orthorhombic Mn₅Pt (Cmmm, no. 65), +1.12% shear, axes [001] and [100]; PET-OMat-S (machine-learned potential); elastic strain energy 0.523 meV/atom; shear component of the stress tensor 1.144 GPa
D03-ordered Fe₃Al, -3.6% [111] uniaxial strain; PET-OMat-S (machine-learned potential); elastic strain energy 15.26 meV/atom; uniaxial normal stress (compression negative) -12.12 GPa
ZrSi2 (Cmcm), +0.75% uniaxial strain along [100]; r²SCAN; elastic strain energy 0.611 meV/atom; uniaxial normal stress (compression negative) 1.551 GPa
hexagonal GdHgGa (P6₃/mmc, no. 194), -1% [11̄00] uniaxial strain; PET-OMat-S (machine-learned potential); elastic strain energy 0.741 meV/atom; uniaxial normal stress (compression negative) -1.034 GPa
rhombohedral Ag₂WBr₆ (R3̄, no. 148), under biaxial strain of -0.75% in the (0001) plane; r2SCAN+rVV10; elastic strain energy 0.544 meV/atom; half-trace of the in-plane stress tensor (compression negative) -0.371 GPa
monoclinic In₂Ga₂BAs₅ (Cm, no. 8), -2% [100] uniaxial strain; MACE-MPA-0 (machine-learned potential); elastic strain energy 2.747 meV/atom; uniaxial normal stress (compression negative) -1.845 GPa
orthorhombic ordered In₀.₆Ga₀.₄P₀.₄As₀.₆ (Imm2, no. 44), -3.6% biaxial (010) strain at constant perpendicular cell length; r²SCAN; elastic strain energy 36.25 meV/atom; half-trace of the in-plane stress tensor (compression negative) -6.863 GPa
triclinic ZnTl₃AsSe₄ (P1, no. 1), +1% biaxial (001) strain at constant perpendicular cell length; GGA-PBEsol; elastic strain energy 1.049 meV/atom; half-trace of the in-plane stress tensor (compression negative) 0.633 GPa
trigonal Ba₃Mg₂Cu₂Bi₄ (P3̄m1, no. 164), +2% biaxial (0001) strain at constant perpendicular cell length; SevenNet-l3i5+D3(BJ) (machine-learned potential); elastic strain energy 8.177 meV/atom; half-trace of the in-plane stress tensor (compression negative) 1.976 GPa
cubic PtO₂ (Pa3̄, no. 205), under biaxial strain of -2.4% in the (111) plane; GGA-PBEsol; elastic strain energy 21.21 meV/atom; half-trace of the in-plane stress tensor (compression negative) -14.56 GPa
orthorhombic Fe₃Ir₃Co₈ (Cmmm, no. 65), +1.5% [010] uniaxial strain; MACE-MPA-0 (machine-learned potential); elastic strain energy 1.346 meV/atom; uniaxial normal stress (compression negative) 2.438 GPa
orthorhombic ordered Ba₀.₅Sr₀.₅Al₂S₄ (C222, no. 21), under biaxial strain of +2% in the (100) plane; PET-MAD-S 1.6 (machine-learned potential); elastic strain energy 4.420 meV/atom; half-trace of the in-plane stress tensor (compression negative) 1.381 GPa
Mg2TiO4 (Imma), -0.8% biaxial strain in the (010) plane; r²SCAN; elastic strain energy 1.460 meV/atom; half-trace of the in-plane stress tensor (compression negative) -2.418 GPa
orthorhombic PtCo₄Ni₃ (Pmm2, no. 25), under biaxial strain of +2% in the (010) plane; PET-OMat-S (machine-learned potential); elastic strain energy 6.770 meV/atom; half-trace of the in-plane stress tensor (compression negative) 4.453 GPa
tetragonal ScPb₂TaO₆ (P4/mbm, no. 127), -3% axial strain along [100] at fixed cross-section; r²SCAN; elastic strain energy 12.27 meV/atom; uniaxial normal stress (compression negative) -9.520 GPa
trigonal Zn₆STe₅ (P3m1, no. 156), +3% biaxial (101̄0) strain at constant perpendicular cell length; r²SCAN; elastic strain energy 17.30 meV/atom; half-trace of the in-plane stress tensor (compression negative) 3.270 GPa